{"compound": "rhombohedral PdO2 (palladium(IV) oxide)", "space_group": "R-3m", "method": "r2SCAN+rVV10 shifted to the HSE06 gap", "photon energy at which the direct absorption coefficient reaches 1 μm⁻¹ [eV]": 3.01, "calculated optical absorption onset relative to Eg [eV]": 0.35, "photon energy at which the direct absorption coefficient reaches 10 μm⁻¹ [eV]": 3.28, "α_direct at λ = 589 nm [per μm]": 0.00, "ideal solar cell efficiency η (thickness L = 0.5 μm, direct absorption) [%]": 3.8}
{"compound": "triclinic C20H22MnN12O4", "space_group": "P-1", "method": "r2SCAN+rVV10 shifted to the HSE06 gap", "photon energy at which the direct absorption coefficient reaches 1 μm⁻¹ [eV]": 5.05, "calculated optical absorption onset relative to Eg [eV]": 1.36, "photon energy at which the direct absorption coefficient reaches 10 μm⁻¹ [eV]": 5.14, "α_direct at λ = 589 nm [per μm]": 0.00, "ideal solar cell efficiency η (thickness L = 0.5 μm, direct absorption) [%]": 0.1}
{"compound": "Tl2YGaCl6", "space_group": "R-3", "method": "r2SCAN+rVV10 shifted to the HSE06 gap", "photon energy at which the direct absorption coefficient reaches 1 μm⁻¹ [eV]": 4.21, "calculated optical absorption onset relative to Eg [eV]": 0.55, "photon energy at which the direct absorption coefficient reaches 10 μm⁻¹ [eV]": 4.47, "α_direct at λ = 589 nm [per μm]": 0.00, "ideal solar cell efficiency η (thickness L = 0.5 μm, direct absorption) [%]": 0.1}
{"compound": "NaLa2(CO3)3F", "space_group": "P-6m2", "method": "r2SCAN shifted to the HSE06 gap", "photon energy at which the direct absorption coefficient reaches 1 μm⁻¹ [eV]": 6.40, "calculated optical absorption onset relative to Eg [eV]": 0.39, "photon energy at which the direct absorption coefficient reaches 10 μm⁻¹ [eV]": 7.73, "α_direct at λ = 589 nm [per μm]": 0.00, "ideal solar cell efficiency η (thickness L = 0.5 μm, direct absorption) [%]": 0.0}
{"compound": "monoclinic β-molybdic anhydride", "method": "r2SCAN shifted to the HSE06 gap", "photon energy at which the direct absorption coefficient reaches 1 μm⁻¹ [eV]": 3.63, "calculated optical absorption onset relative to Eg [eV]": 0.58, "photon energy at which the direct absorption coefficient reaches 10 μm⁻¹ [eV]": 3.92, "α_direct at λ = 589 nm [per μm]": 0.00, "ideal solar cell efficiency η (thickness L = 0.5 μm, direct absorption) [%]": 1.2}
{"compound": "monoclinic CsLiYCl5", "space_group": "C2/c", "method": "r2SCAN+rVV10 shifted to the HSE06 gap", "photon energy at which the direct absorption coefficient reaches 1 μm⁻¹ [eV]": 6.39, "calculated optical absorption onset relative to Eg [eV]": 0.19, "photon energy at which the direct absorption coefficient reaches 10 μm⁻¹ [eV]": 6.61, "α_direct at λ = 589 nm [per μm]": 0.00, "ideal solar cell efficiency η (thickness L = 0.5 μm, direct absorption) [%]": 0.0}
{"compound": "rhombohedral Cs3SbF6", "space_group": "R3", "method": "r2SCAN shifted to the HSE06 gap", "photon energy at which the direct absorption coefficient reaches 1 μm⁻¹ [eV]": 5.96, "calculated optical absorption onset relative to Eg [eV]": 0.09, "photon energy at which the direct absorption coefficient reaches 10 μm⁻¹ [eV]": 5.96, "α_direct at λ = 589 nm [per μm]": 0.00, "ideal solar cell efficiency η (thickness L = 0.5 μm, direct absorption) [%]": 0.0}
{"compound": "double perovskite Ca2GaTaO6", "method": "r2SCAN shifted to the HSE06 gap", "photon energy at which the direct absorption coefficient reaches 1 μm⁻¹ [eV]": 6.24, "calculated optical absorption onset relative to Eg [eV]": 0.17, "photon energy at which the direct absorption coefficient reaches 10 μm⁻¹ [eV]": 6.33, "α_direct at λ = 589 nm [per μm]": 0.00, "ideal solar cell efficiency η (thickness L = 0.5 μm, direct absorption) [%]": 0.0}
{"compound": "triclinic GeBrCl", "space_group": "P-1", "method": "r2SCAN+rVV10 shifted to the HSE06 gap", "photon energy at which the direct absorption coefficient reaches 1 μm⁻¹ [eV]": 3.75, "calculated optical absorption onset relative to Eg [eV]": 0.41, "photon energy at which the direct absorption coefficient reaches 10 μm⁻¹ [eV]": 3.97, "α_direct at λ = 589 nm [per μm]": 0.00, "ideal solar cell efficiency η (thickness L = 0.5 μm, direct absorption) [%]": 0.5}
{"compound": "triclinic CoSb(PO4)2", "space_group": "P-1", "method": "r2SCAN+U shifted to the HSE06 gap", "photon energy at which the direct absorption coefficient reaches 1 μm⁻¹ [eV]": 3.50, "calculated optical absorption onset relative to Eg [eV]": 0.45, "photon energy at which the direct absorption coefficient reaches 10 μm⁻¹ [eV]": 5.49, "α_direct at λ = 589 nm [per μm]": 0.00, "ideal solar cell efficiency η (thickness L = 0.5 μm, direct absorption) [%]": 1.5}
{"compound": "monoclinic WO3 (tungstia)", "space_group": "P2_1/c", "method": "r2SCAN shifted to the HSE06 gap", "photon energy at which the direct absorption coefficient reaches 1 μm⁻¹ [eV]": 3.77, "calculated optical absorption onset relative to Eg [eV]": 0.90, "photon energy at which the direct absorption coefficient reaches 10 μm⁻¹ [eV]": 4.05, "α_direct at λ = 589 nm [per μm]": 0.00, "ideal solar cell efficiency η (thickness L = 0.5 μm, direct absorption) [%]": 0.8}
{"compound": "trigonal CsPbBiCl6", "space_group": "P312", "method": "r2SCAN+rVV10 shifted to the HSE06 gap", "photon energy at which the direct absorption coefficient reaches 1 μm⁻¹ [eV]": 4.73, "calculated optical absorption onset relative to Eg [eV]": 0.27, "photon energy at which the direct absorption coefficient reaches 10 μm⁻¹ [eV]": 4.95, "α_direct at λ = 589 nm [per μm]": 0.00, "ideal solar cell efficiency η (thickness L = 0.5 μm, direct absorption) [%]": 0.0}